DFT results

Within r2SCAN meta-GGA, an O atom (bonded to 2 In and 2 Zn at 1.91 to 2.18 Å) in amorphous In-Zn oxide (In:Zn = 2:1) (defect-free, quenched sample 4) (remark: such values missed their lab check; a learned potential made the glass) is found to have a quadrupole coupling C_Q of ¹⁷O of 1.76 MHz and a field-gradient asymmetry η of 0.78. Within r2SCAN meta-GGA, an O atom (bonded to 1 In and 2 Zn at 1.92 to 2.05 Å) in amorphous In-Zn-O with In:Zn = 1:3 (defect-free, quenched sample 7) (remark: such values missed their lab check; a learned potential made the glass) is found to have a quadrupole coupling C_Q of ¹⁷O of 3.58 MHz and a field-gradient asymmetry η of 0.51.